Computed values

crystal  space group  case  functional  remark  result
monoclinic gallium(III) oxide  -  C_{O}, on the O site with 4 Ga neighbours at a mean 2.01 Å, net spin 1 μB at charge -1 and 0 μB at charge -2, in a metastable form at charge -1  r2SCAN meta-GGA  such values missed their lab check  relaxation energy in charge state -1, from the equilibrium geometry of charge state -2 0.94 eV; Huang–Rhys factor in charge state -1, starting from the geometry of charge state -2 23; effective phonon energy at charge -1, -1/-2 configuration coordinate 34 meV; relaxation energy in charge state -2, from the equilibrium geometry of charge state -1 1.04 eV; Huang–Rhys factor in charge state -2, starting from the geometry of charge state -1 23; effective phonon energy at charge -2, -1/-2 configuration coordinate 39 meV
fluorinated bixbyite In2O3(111), with 10.1 F per nm²  -  band of the In-F stretch of F bonded to two In (4 modes per cell), 1.8 nm² cell  r²SCAN+rVV10  one of several forms of this termination; noisy force constants; less sure, as it couples to atoms that were held  share of the assigned vibration in the band 59 %
single Ta atom on free-standing monolayer 1H-WSe₂ with one Se of the top layer substituted by O  -  where it lands from above  r²SCAN+rVV10  this method missed its lab check  z − z_mid, with z_mid the mid-plane of the sheet 2.04 angstrom
gas-phase reaction LiCl → Li + Cl  -  -  a collision-limit estimate on CCSD(T)//PBE0-D3(BJ)  not checked against measurements  upper bound on log10(k∞/s⁻¹) at 200 °C -35.9; upper bound on log10(k∞/s⁻¹) at 300 °C -27.0; upper bound on log10(k∞/s⁻¹) at 400 °C -20.7
amorphous InGaZnO4 of low density (5.24 g/cm³)  -  In atom (neighbours O at 2.02, 2.11, 2.11 and 2.19 Å; nearest metal Ga at 3.12 Å; 1.82 Å from the defect) at an O vacancy holding one H (charge 0; as H on metal; the missing O was bonded to 2 In and 1 Zn; nearest metals In at 1.8 Å, In at 1.9 Å, Zn at 2.2 Å, Zn at 2.5 Å and In at 3.5 Å)  LAK on r²SCAN geometries  not checked against measurements; a learned potential made the glass; the isotropic part lacks core polarization; this form is never the stable one in HSE06  a_iso(¹¹⁵In) 524 MHz; smallest-magnitude eigenvalue of the In-115 hyperfine matrix 475 MHz; ¹¹⁵In hyperfine coupling tensor principal component (intermediate in magnitude) 481 MHz; ¹¹⁵In hyperfine interaction along the principal axis of strongest coupling 615 MHz
wurtzite AlN doped with 16.7% Lu on the cation sites  -  (0001) film at -3% biaxial strain, one quasi-random Al40Lu8N48 cell  DFT (PBEsol)  the same calculation in r2SCAN+rVV10 missed its lab check  ε∞ (E ⊥ c) 5.04; ε∞ (E ∥ c) 5.26
the reaction Co(acac)3(g) + 13/2 SiH2Cl2(g) → CoSi2(s) + 9/2 SiCl2(g) + 9/2 C2H2(g) + 6 CO(g) + 21/2 H2(g) + 4 HCl(g)  -  acac: acetylacetonate  optB88-vdW//rev-vdW-DF2  this method missed its lab check, putting depositions too far uphill  reaction energy (electronic) 28.51 eV; free energy of reaction, ΔGr, at 200 °C and a partial pressure of 1 bar for each gas 10.81 eV; free energy of reaction, ΔGr, at 300 °C and a partial pressure of 1 bar for each gas 7.67 eV; free energy of reaction, ΔGr, at 400 °C and a partial pressure of 1 bar for each gas 4.52 eV
Rh₃LuB₂  P6/mmm, #191  r2SCAN structure  LAK  -  ρ₀λ product along a (constant mean free path approximation) 31.4 ×10⁻¹⁶ Ω m²; ρ₀λ product along c (constant mean free path approximation) 5.72 ×10⁻¹⁶ Ω m²; ρ0λ from the directionally averaged conductivity in the constant-mean-free-path approximation 12.6 ×10⁻¹⁶ Ω m²
freestanding (112)-oriented tetragonal HfO₂ (P42/nmc) thin film with a thickness of 8 cation layers  -  indexed on a 3.6 × 3.6 × 5.2 Å cell, with 1 HF taken up on each face per 36 Å² cell  r²SCAN+rVV10  the same calculation in HSE06 missed its lab check; it may have no barrier to the lower form; sensitive to the arrangement of H; only metastable; the k-mesh can miss a band edge  ionisation energy from the bulk band edge (mean of both faces) 8.74 eV
α-quartz SiO2  P3221  B on Si's site, charge 0, spin 1/2, about C1 symmetry, nucleus: O with 1 Si at 1.66 Å, with the most spin  PBEsol on HSE06 geometries  -  ¹⁷O Fermi contact term -21.8 MHz; axial component of the ¹⁷O hyperfine tensor, (A∥ − A_iso)/2 -118 MHz; ¹⁷O quadrupolar coupling constant CQ -13.4 MHz; Voronoi spin population of the atom 0.816 electrons
aqueous cleavage of the Ge-F bond of Ge(OH)3-F by H2O2 (keeping its O-O bond)  -  3 further explicit waters, etchant at 1 mol/L, associative path  PBE0-D3(BJ)/SMD//B3LYP-D4  this method missed its lab check  ΔG of the reactant complex vs. separated reactants (25 °C) 13.0 kJ mol⁻¹; relative Gibbs energy of TS1 (Ge-O formation, 25 °C, separated reactants taken as zero) 32.1 kJ mol⁻¹; Gibbs free energy of the first intermediate (adduct) relative to the separated reactants at 25 °C 23.5 kJ mol⁻¹; relative Gibbs energy of the adduct INT2 (25 °C, separated reactants as zero) 25.1 kJ mol⁻¹; free energy of TS3 with respect to the isolated reactants at 25 °C for Ge–F bond cleavage with 2 hydrogen transfers 50.3 kJ mol⁻¹; ΔGPC relative to isolated reactants (T = 25 °C) 31.9 kJ mol⁻¹
gaseous MoF2  -  name: molybdenum difluoride  ωB97X-D3(BJ)  -  ZPE 0.089 eV
clean Si(001)-(2×1)  -  reaction PH3(g) → PH2* + H* (dissociative adsorption; PH2 goes to the Si atom and H to the Ga atom) at the two atoms of one dimer (bare Si and bare Ga), 2.36 nm² cell  RPBE//r²SCAN+rVV10  r2SCAN+rVV10 missed its lab check on barriers  ΔE‡ measured from the infinitely separated reactants 0.44 eV; Ea,rev 1.33 eV
ruthenium  P6₃/mmc, #194  N hopping between interstitial positions  RPBE on rescaled r²SCAN geometries  the same calculation in r2SCAN missed its lab check on diffusivities  Em along [001] (no ZPE) 0.90 eV; diffusion barrier along [001] with r2SCAN zero-point correction 0.90 eV
clean Si(001)-(2×1)  -  reaction SiHCl3(g) → SiHCl2* + Cl* (dissociative adsorption; the two halves go to the two atoms of one dimer) at whichever two nearby dimer atoms give the lowest path (bare Si and bare Si), 2.36 nm² cell  transition-state theory on rev-vdW-DF2//r²SCAN+rVV10  r2SCAN+rVV10 missed its lab check on barriers; a barrierless path may exist  common logarithm of the rate constant in s⁻¹ for the adsorbed reactant to cross the barrier at 800 °C 11.1; common logarithm of the rate constant in s⁻¹ for the adsorbed reactant to cross the barrier at 1000 °C 11.2
an adlayer of CO on Si-terminated PtSi(011) (axes b < a < c)  -  1.58 nm² cell  rev-vdW-DF2  not checked against measurements; the surface itself rearranges; at best metastable in rev-vdW-DF2  ΔE_ads per adsorbate (mean, 7.6 nm^-2, negative = exothermic) -0.59 eV; ΔE_ads per adsorbate (mean, 10.8 nm^-2, negative = exothermic) -0.36 eV
Zn/Zr co-substituted wurtzite GaN with cation-site fractions of 8.33% Zn and 8.33% Zr  -  stress-free, one quasi-random Ga40Zn4Zr4N48 cell, uniform polarization reversal through the layered hexagonal structure  r²SCAN+rVV10  not checked against measurements  polarisation switching barrier 362.2 meV per formula unit; ΔE(reversed − initial), same dopant site occupancy 0.3 meV per formula unit; c-axis spontaneous polarization, half the polarization change on switching 126.6 μC cm⁻²
the gas-phase reaction BEt3 + HF → BEt2F + C2H6  -  -  transition-state theory on CCSD(T)//PBE0-D3(BJ)  not checked against measurements; the barrier from the reactants' complex may be much higher  log10 of the rate per molecule in s⁻¹ at a co-reactant partial pressure of 100 Pa and 200 °C -6.3; log10 of the rate per molecule in s⁻¹ at a co-reactant partial pressure of 100 Pa and 300 °C -4.7; log10 of the rate per molecule in s⁻¹ at a co-reactant partial pressure of 100 Pa and 400 °C -3.6
amorphous In-Ga-Zn oxide (In:Ga:Zn = 2:1:3)  -  O atom (bonded to 2 In and 1 Ga; 3.01 Å from the defect) at interstitial H (charge +1; as a hydroxyl; nearest metals Zn at 2.5 Å, Zn at 2.5 Å, In at 2.7 Å, Zn at 2.7 Å and In at 3.0 Å)  LAK on r²SCAN geometries  such values missed their lab check; a learned potential made the glass; the sign means little, as η is near 1  ¹⁷O C_Q -4.41 MHz
polar orthorhombic (Pca21) Hf₀.₅Zr₀.₅O₂ with Ca on 3.12% of the cation sites and compensating vacancies on 1.56% of the O sites  -  (001) film at +1% biaxial strain, one quasi-random Zr16Hf15CaO63 cell, single domain, axis 1 the long one and 3 along the polarization as counted from fluorite  r²SCAN+rVV10  -  clamped-ion term e33^(0) 0.58 C/m²; e33^int -2.25 C/m²; C33 at fixed internal atomic coordinates 420 GPa
2H-molybdenum disulphide  -  Zr_{Mo}  r²SCAN+rVV10 with HSE06 band edges  such peaks were too low in GaN  luminescence band maximum for radiative capture of a hole by the defect with charge -2 0.78 eV
precursor complex in the gas-phase ligand metathesis of ReCl₅ with Si₂H₆ giving ReHCl₄ and SiH₃SiH₂Cl  -  triplet  PBE0-D3(BJ)//ωB97X-D3(BJ) (ωB97X-V for some structures)  not checked against measurements; strong spin-orbit coupling is left out  ΔH_298 with respect to the isolated reactants -15.1 kJ mol⁻¹
gas-phase dissociative electron attachment e⁻ + OsCp → Os + Cp⁻  -  -  CCSD(T)//ωB97X-D3(BJ)  not checked against measurements; some of this molecule's thresholds have a large triples correction; a structure keeps a stray imaginary mode  thermochemical threshold at 0 K 1.60 eV
vapor-phase elimination of atomic I from ScI₂ to give ScI  -  -  CCSD(T)//ωB97X-D3(BJ)  not checked against measurements; a ground state's spin is unsure  bond dissociation energy D_0 3.64 eV